DFT results

RPBE on r²SCAN geometries run on Pd atom dissolved interstitially in amorphous Ta₃₆Si₁₄N₅₀, relaxed from the largest voids, mean over sites (remark: not checked against measurements; a learned potential made the glass; the glass settled further at some sites) finished: solution energy with respect to elemental bulk Pd = 0.56 eV
optB88-vdW//rev-vdW-DF2 run on the reaction CF3C(O)CC(O)O* → CF2C(O)CC(O)O* + F* on Cu(111) (remark: not checked against measurements) finished: reaction energy relative to isolated adsorbed species, without coadsorbate interactions = 0.64 eV
optB88-vdW//rev-vdW-DF2 run on MoF6 adsorbed on Mo(110) precovered with 10.7 H per nm², 1.12 nm² cell (remark: the same calculation in rev-vdW-DF2 missed its lab check on clean surfaces; a bond is so stretched that an adsorbate may be little more than its pieces; an adsorbed state may be short-lived; a ligand has nearly left the adsorbed molecule) finished: adsorption energy, with more negative values meaning stronger binding = -2.34 eV
r²SCAN with a full core hole run on amorphous InGaZnO4 of low density (5.24 g/cm³), O atom (of a hydroxyl; neighbours Ga at 1.88 Å (which has 4 O), In at 2.15 Å (5 O); H at 0.966 Å; 0.97 Å from the defect) at interstitial H (charge +1; as a hydroxyl; nearest metals Ga at 2.4 Å, In at 2.6 Å, Zn at 3.2 Å, Zn at 3.4 Å and Ga at 3.8 Å), 1 eV broadening, energy scale calibrated to ZnO's measured peak (remark: such values missed their lab check; a learned potential made the glass; the structure isn't a minimum in HSE06) finished: O K-edge absorption onset at a cross section of 0.25 Mb = 533.81 eV, absorption-weighted mean photon energy ⟨E⟩ at the O K edge from 528 to 548 eV = 539.69 eV, O K-edge NEXAFS peak position (1st of 4) = 535.7 eV, photon energy of O K-edge absorption peak 2 of 4 = 537.8 eV, O K-edge absorption peak energy (3rd of 4 peaks) = 541.2 eV, position of the 4th of 4 absorption peaks at the O K edge = 546.9 eV
RPBE run on isolated Mo adatom on Ru(0001) with 25% Ga in the top layer (remark: the same calculation in r2SCAN+rVV10 missed its lab check on metal adatoms; the added element's arrangement is assumed) finished: adatom adsorption energy E_ads (gas-phase atom as zero, negative if bound) = -4.631 eV
HSE06 on r²SCAN+rVV10 geometries run on a free-standing (-111) film of 2 cation layers cut from monoclinic (P21/c) ZrO2, with 4 H2O taken up on each face per 44 Å² cell (remark: the same calculation in r2SCAN+rVV10 missed its lab check) finished: surface energy σ (mean of both faces, relative to the crystal and free H2O at 0 K) = -0.30 J m-2, ΔE per adsorbed H₂O with respect to the clean film (negative when adsorption is favored) = -0.911 eV
DFT-r2SCAN run on amorphous InGaZnO_x (In/Ga/Zn molar ratio 2/1/1), O atom (bonded to 2 In and 1 Ga at 1.88 to 2.20 Å), defect-free, quenched sample 2 (remark: such values missed their lab check; a learned potential made the glass) finished: nuclear quadrupole coupling constant C_Q of ¹⁷O = 5.34 MHz, quadrupolar asymmetry = 0.43
DFT-r2SCAN run on 4H-carborundum (P6₃mc), As interstitial migration, path: the lowest for long-range travel within one plane, charge +3 (remark: not checked against measurements) finished: migration barrier = 2.16 eV, volume of migration, defined as +∂Em/∂p = -10.5 Å^3, rate of change of the diffusion barrier with equibiaxial tensile strain in the (001) plane = 268 meV/%, minimum strain derivative of the migration barrier over orientations, uniaxial stress along [100] (tensile strain positive) = 51 meV/%, maximum strain derivative of the migration barrier over orientations, uniaxial stress along [100] (tensile strain positive) = 184 meV/%